PBEsol predicts that phosphorus atoms randomly occupying ruthenium lattice sites in Ru (P6₃/mmc, No. 194) (3.1 per 100 lattice sites) has a typical spacing from one phosphorus atom to the closest other phosphorus atom of 3.82 Å, a typical dNN(P→Ru) of 2.54 Å and a typical spacing from one ruthenium atom to the closest other ruthenium atom of 2.61 Å.

PBEsol predicts that phosphorus atoms randomly occupying tantalum lattice sites in Ta (Im3̄m, No. 229) (3.0 per 100 lattice sites) has a typical spacing from one phosphorus atom to the closest other phosphorus atom of 4.95 Å, a typical dNN(P→Ta) of 2.61 Å and a typical spacing from one tantalum atom to the closest other tantalum atom of 2.80 Å.